With PBEsol, we obtain for Al2O3: α-Al2O3 with 1 Hf, 2 O and 1 H added, and 1 Al removed, in charge state +2, structure 05e02c an energy from the start of -1.05 eV. Calculations on InAlTeO6 [P312] with r²SCAN yield a density of 6.10 g/cm³, an energy above competing phases of 13 meV/atom and a cohesive energy of 4.78 eV/atom. Calculations on the (111) surface of Nd3AlTi3O12 [P1] with r²SCAN yield a surface energy of 1.27 J/m2. With r²SCAN, we obtain for ScNiGa4 [Cmcm] a density of 6.72 g/cm³, an energy above competing phases of 25 meV/atom, a cohesive energy of 3.83 eV/atom and a states at Fermi level of 0.29 per eV per atom. With r²SCAN, we obtain for NiAsSe [P2₁3, No. 198] a density of 7.08 g/cm³, an energy above competing phases of -12 meV/atom, a cohesive energy of 3.66 eV/atom and a states at Fermi level of 0.52 per eV per atom. Experiment gives NiAsSe (jolliffeite, Pa-3) a density of 7.1 g/cm³. Calculations on the praseodymium nickel silicide PrNiSi [I4₁md, No. 109] with r²SCAN (remark: 4f levels left out) yield a calculated band gap of 0.00 eV. With r²SCAN+rVV10, we obtain for B₄O₅S [P1̄, No. 2] a formation energy of -2.19 eV/atom. With r²SCAN, we obtain for Cs₂Cu₉Te₂Se₅ [I4mm, No. 107] a magnetic moment of 0.00 μB/atom.